DFT results

When CsMn₂V₂O₇Cl (Pma2, orthorhombic) is calculated with r²SCAN+U, the zz component of the Cs electric-field-gradient tensor in its principal axis system is 3.85 ×10²¹ V/m², the quadrupole asymmetry parameter for cesium is 0.87, the magnitude of e²qQ/h at the Cs site is 0.319 MHz, the highest-frequency Cs NQR line is 0.063 MHz, the zz component of the V electric-field-gradient tensor in its principal axis system is 2.49 ×10²¹ V/m² and the quadrupole asymmetry parameter for vanadium is 0.38.